Simulation summary

1. Ni21B20 (C2/m, #12), (111) slab, no spin: r2SCAN work function 5.27 eV
2. Pd3Ta (Pmmn, #59), (012) slab: r2SCAN work function 4.75 eV
3. PtNi2Si6 (Immm, #71), (121) slab, no spin: LDA work function 5.10 eV
4. WTaHf3Si3N (P6322, #182), (11-20) slab: r2SCAN work function 4.46 eV
5. Cd9Au2PtPd6 (Cmmm, #65), (100) slab: r2SCAN work function 4.35 eV
6. D03 AlCu3, (110) slab: r2SCAN work function 4.82 eV
7. BaSn2Bi (R-3m), (0001) surface: r²SCAN+rVV10 work function 3.11 eV
8. GaFeRh2 (Fm-3m, #225), (331) slab: r2SCAN work function 4.42 eV
9. Bi2PtBa5K (Immm, #71), (001) slab: r²SCAN+rVV10 work function 2.18 eV
10. Ba4Tb8Rh14Ir9 (P2/m), (001) surface: r2SCAN work function 1.99 eV
11. AuCa (Pnma, #62), (210) slab: r2SCAN work function 3.05 eV
12. NiLuEr (Pnma, #62), (010) slab, no spin: r2SCAN work function 3.21 eV
13. Co2ZrLuSi2 (P21/m, #11), (20-1) slab, no spin: PBEsol work function 3.82 eV
14. CuIr2B (Cmcm, #63), (100) slab: r2SCAN work function 5.03 eV
15. SnTi3C2 MAX phase, (0001) slab: r2SCAN work function 4.86 eV
16. ZrGe2 (Cmcm), (010) surface: r2SCAN work function 4.25 eV